{"compound": "V_O in a TiN(001)/a-HfO2/TiN(001) stack", "system": "site coordinated to 3 Hf and 1 Ti, 2.2 Å from the electrode's surface plane at interface 2, 8.6×10¹³ cm⁻²", "method": "GGA-PBEsol", "remark": "one site in one model; the defect moves or rebonds away from this site", "Bader electron transfer from the defect to the electrode": 1.01}
{"compound": "tetragonal RuO2", "space_group": "No. 136", "system": "neutral O-site vacancy (V_O), O chemical potential set to that of the pure element", "method": "r²SCAN", "remark": "not checked against measurements; run without spin, though r2SCAN would give the crystal moments", "E_form [eV]": 4.0}
{"compound": "m-HfO2", "system": "substitutional Au impurity at the Hf site (Au_Hf), μ_tot(q = +1) = 0 μB, μ_tot(q = 0) = 1 μB, q = 0 in a metastable atomic configuration", "method": "DD-r2SCAN + one-dimensional multiphonon theory with HSE06 coupling", "remark": "one charge is never the lowest (negative U); the host also self-traps holes; such values missed their lab check badly, and real capture can be far faster", "hole-capture cross section of the 0 charge state at 300 K, direct multiphonon process [cm²]": 3.3e-18}
{"compound": "PMe3 adsorbed on α-cristobalite SiO2(101) with 4.9 single silanols per nm²", "system": "intact molecule, surface coverage 0.61 nm^-2", "method": "r2SCAN+rVV10", "minimum nonbonded P(ads)···H(surf) distance [Å]": 2.18, "largest change in P-C bond length on adsorption [Å]": -0.013}